Formula, Symmetry, Theory, Result
Ga2AlB2As5, No. 160, PBEsol, shear modulus (Hill average) 54.04 GPa; Young's modulus (Hill average) 134.1 GPa; elastic constant C11 157.8 GPa; elastic constant C12 44.97 GPa; elastic constant C13 42.52 GPa; elastic constant C33 205.4 GPa
Cs5CuBi2, R-3m, PET-OMat-S (machine-learned potential), shear modulus (Hill average) 3.94 GPa; Young's modulus (Hill average) 10.48 GPa; elastic constant C11 18.36 GPa; elastic constant C12 9.16 GPa; elastic constant C13 3.02 GPa; elastic constant C33 26.36 GPa
TiAuTl, No. 216, HISS, shear modulus (Hill average) 37.70 GPa; Young's modulus (Hill average) 102.5 GPa; elastic constant C11 154.7 GPa; elastic constant C12 105.2 GPa; elastic constant C44 50.03 GPa; Poisson's ratio (Hill average) 0.360
RbKSc2As2O, No. 107, SevenNet-l3i5 (machine-learned potential), shear modulus (Hill average) 21.48 GPa; Young's modulus (Hill average) 53.41 GPa; elastic constant C11 101.2 GPa; elastic constant C12 35.51 GPa; elastic constant C13 14.23 GPa; elastic constant C33 34.29 GPa
CaPt3Al2, P6/mmm, SevenNet-0 (machine-learned potential), shear modulus (Hill average) 40.49 GPa; Young's modulus (Hill average) 110.6 GPa; elastic constant C11 184.6 GPa; elastic constant C12 102.7 GPa; elastic constant C13 112.3 GPa; elastic constant C33 216.0 GPa
Sr8Ag, I4/mmm, MACE-MPA-0 (machine-learned potential), shear modulus (Hill average) 4.56 GPa; Young's modulus (Hill average) 12.08 GPa; elastic constant C11 11.42 GPa; elastic constant C12 10.79 GPa; elastic constant C13 10.54 GPa; elastic constant C33 20.65 GPa
Sc2BiSbSe6, Cm, rVV10, shear modulus (Hill average) 21.40 GPa; Young's modulus (Hill average) 54.13 GPa; highest zone-centre vibration of the computed cell 250.0 cm⁻¹; energy of mixing from ScBiSe3 and ScSbSe3 in the R3m structure -1.058 meV/atom; Poisson's ratio (Hill average) 0.265
Sr3CaSc2Ag8Ge6, No. 42, PET-MAD-S 1.6 (machine-learned potential), shear modulus (Hill average) 25.68 GPa; Young's modulus (Hill average) 68.01 GPa; highest zone-centre vibration of the computed cell 213.5 cm⁻¹; energy of mixing from Ca2ScAg4Ge3 and Sr2ScAg4Ge3 in the P-4m2 structure 2.245 meV/atom; Poisson's ratio (Hill average) 0.324; longitudinal speed of sound in a polycrystal 3.937 km/s
Fe2Al, No. 164, MACE-MPA-0 (machine-learned potential), shear modulus (Hill average) 75.66 GPa; Young's modulus (Hill average) 198.8 GPa; elastic constant C11 301.4 GPa; elastic constant C12 135.6 GPa; elastic constant C13 100.1 GPa; elastic constant C33 328.7 GPa
CuCd2GaSe4, No. 31, PET-OMAD-S+D3(BJ) (machine-learned potential), shear modulus (Hill average) 18.64 GPa; Young's modulus (Hill average) 50.90 GPa; highest zone-centre vibration of the computed cell 251.7 cm⁻¹; Poisson's ratio (Hill average) 0.365; longitudinal speed of sound in a polycrystal 3.865 km/s; transverse speed of sound in a polycrystal 1.781 km/s
LaAgS2O8, No. 164, SevenNet-0 (machine-learned potential), shear modulus (Hill average) 5.71 GPa; Young's modulus (Hill average) 16.50 GPa; elastic constant C11 70.68 GPa; elastic constant C12 51.95 GPa; elastic constant C13 35.42 GPa; elastic constant C33 65.94 GPa
CuGe2As3, No. 9, PBEsol, shear modulus (Hill average) 35.26 GPa; Young's modulus (Hill average) 90.89 GPa; Poisson's ratio (Hill average) 0.289; longitudinal speed of sound in a polycrystal 4.649 km/s; transverse speed of sound in a polycrystal 2.532 km/s; elastic Debye temperature 300.9 K
NiAgCu12Ge2, Imm2, SevenNet-l3i5 (machine-learned potential), shear modulus (Hill average) 35.59 GPa; Young's modulus (Hill average) 98.69 GPa; highest zone-centre vibration of the computed cell 241.7 cm⁻¹; energy of mixing from AgCu6Ge and NiCu6Ge in the P-6m2 structure -0.055 meV/atom; Poisson's ratio (Hill average) 0.387; longitudinal speed of sound in a polycrystal 4.653 km/s
SrYAgSSe2, Cmcm, PET-OMat-S+D3(BJ) (machine-learned potential), shear modulus (Hill average) 31.10 GPa; Young's modulus (Hill average) 78.51 GPa; Poisson's ratio (Hill average) 0.262; longitudinal speed of sound in a polycrystal 4.168 km/s; transverse speed of sound in a polycrystal 2.366 km/s; elastic Debye temperature 272.9 K
Ni6In2N, No. 225, SevenNet-0 (machine-learned potential), shear modulus (Hill average) 42.17 GPa; Young's modulus (Hill average) 117.7 GPa; elastic constant C11 235.2 GPa; elastic constant C12 164.4 GPa; elastic constant C44 47.41 GPa; Poisson's ratio (Hill average) 0.396
Fe3Co2Pt4, No. 12, EAM (force field), shear modulus (Hill average) 49.81 GPa; Young's modulus (Hill average) 138.4 GPa; Poisson's ratio (Hill average) 0.389; longitudinal speed of sound in a polycrystal 4.191 km/s; transverse speed of sound in a polycrystal 1.785 km/s; elastic Debye temperature 258.3 K
La2SnO5, No. 55, PBEsol, shear modulus (Hill average) 67.93 GPa; Young's modulus (Hill average) 178.4 GPa; Poisson's ratio (Hill average) 0.313; longitudinal speed of sound in a polycrystal 5.810 km/s; transverse speed of sound in a polycrystal 3.030 km/s; elastic Debye temperature 425.3 K
FrK2Au3Bi2, No. 166, PET-MAD-S 1.6 (machine-learned potential), shear modulus (Hill average) 9.68 GPa; Young's modulus (Hill average) 24.86 GPa; elastic constant C11 29.25 GPa; elastic constant C12 13.00 GPa; elastic constant C13 14.47 GPa; elastic constant C33 30.72 GPa
MgHfZrPd, No. 99, PET-OMAD-S (machine-learned potential), shear modulus (Hill average) 35.98 GPa; Young's modulus (Hill average) 94.25 GPa; elastic constant C11 145.1 GPa; elastic constant C12 63.30 GPa; elastic constant C13 74.50 GPa; elastic constant C33 77.24 GPa
Mn4ZnN3, P63/mmc, MACE-MPA-0 (machine-learned potential), shear modulus (Hill average) 97.22 GPa; Young's modulus (Hill average) 231.4 GPa; elastic constant C11 264.9 GPa; elastic constant C12 63.81 GPa; elastic constant C13 63.40 GPa; elastic constant C33 214.6 GPa
Ti3Nb3GeSi2, No. 189, MACE-MPA-0 (machine-learned potential), shear modulus (Hill average) 107.2 GPa; Young's modulus (Hill average) 267.8 GPa; elastic constant C11 304.7 GPa; elastic constant C12 106.8 GPa; elastic constant C13 127.3 GPa; elastic constant C33 273.3 GPa
Mg2Zn4GeO8, No. 139, MACE-MPA-0 (machine-learned potential), shear modulus (Hill average) 64.79 GPa; Young's modulus (Hill average) 168.7 GPa; highest zone-centre vibration of the computed cell 551.4 cm⁻¹; energy of mixing from Mg6GeO8 and Zn6GeO8 in the Fm-3m structure -6.519 meV/atom; Poisson's ratio (Hill average) 0.302; longitudinal speed of sound in a polycrystal 6.548 km/s
Fe4RhPd4, No. 139, PET-OMat-S (machine-learned potential), shear modulus (Hill average) 57.55 GPa; Young's modulus (Hill average) 153.7 GPa; elastic constant C11 250.6 GPa; elastic constant C12 100.1 GPa; elastic constant C13 127.4 GPa; elastic constant C33 193.5 GPa
Cs3RbKNaAs2, P3m1, PET-OMat-S (machine-learned potential), shear modulus (Hill average) 4.49 GPa; Young's modulus (Hill average) 11.70 GPa; highest zone-centre vibration of the computed cell 137.5 cm⁻¹; energy of mixing from Rb4KNaAs2 and Cs4KNaAs2 in the P-6m2 structure 2.928 meV/atom; Poisson's ratio (Hill average) 0.302; longitudinal speed of sound in a polycrystal 2.182 km/s
Ag2SnSSe2, No. 36, PET-MAD-S 1.6 (machine-learned potential), shear modulus (Hill average) 8.96 GPa; Young's modulus (Hill average) 24.99 GPa; Poisson's ratio (Hill average) 0.395; longitudinal speed of sound in a polycrystal 3.074 km/s; transverse speed of sound in a polycrystal 1.279 km/s; elastic Debye temperature 144.5 K
Au3O4, No. 14, SevenNet-l3i5 (machine-learned potential), shear modulus (Hill average) 28.26 GPa; Young's modulus (Hill average) 73.92 GPa; Poisson's ratio (Hill average) 0.308; longitudinal speed of sound in a polycrystal 3.106 km/s; transverse speed of sound in a polycrystal 1.636 km/s; elastic Debye temperature 222.3 K
AuAsO4, I-4, HSE06, shear modulus (Hill average) 36.78 GPa; Young's modulus (Hill average) 89.90 GPa; elastic constant C11 194.3 GPa; elastic constant C12 -41.18 GPa; elastic constant C13 37.81 GPa; elastic constant C33 57.01 GPa
Zr3SiGe2, C2/c, PET-OMAD-S (machine-learned potential), shear modulus (Hill average) 75.95 GPa; Young's modulus (Hill average) 190.3 GPa; highest zone-centre vibration of the computed cell 346.2 cm⁻¹; energy of mixing from ZrSi and ZrGe in the Cmcm structure 6.707 meV/atom; Poisson's ratio (Hill average) 0.253; longitudinal speed of sound in a polycrystal 5.776 km/s
TiNb2Ge2, No. 127, PET-MAD-S 1.6 (machine-learned potential), shear modulus (Hill average) 90.36 GPa; Young's modulus (Hill average) 224.7 GPa; elastic constant C11 257.2 GPa; elastic constant C12 88.09 GPa; elastic constant C13 96.74 GPa; elastic constant C33 234.8 GPa
BaSrSnTiO6, No. 216, rigid-ion Morse (force field), shear modulus (Hill average) 90.58 GPa; Young's modulus (Hill average) 228.6 GPa; highest zone-centre vibration of the computed cell 832.7 cm⁻¹; Poisson's ratio (Hill average) 0.262; longitudinal speed of sound in a polycrystal 6.734 km/s; transverse speed of sound in a polycrystal 3.825 km/s
Sr2SiO4, No. 70, r²SCAN, shear modulus (Hill average) 30.40 GPa; Young's modulus (Hill average) 82.24 GPa; Poisson's ratio (Hill average) 0.353; longitudinal speed of sound in a polycrystal 5.651 km/s; transverse speed of sound in a polycrystal 2.697 km/s; elastic Debye temperature 364.8 K
Ti2RhNiSb2, No. 160, PET-OMat-S (machine-learned potential), shear modulus (Hill average) 54.17 GPa; Young's modulus (Hill average) 142.2 GPa; elastic constant C11 199.6 GPa; elastic constant C12 92.16 GPa; elastic constant C13 86.71 GPa; elastic constant C33 208.6 GPa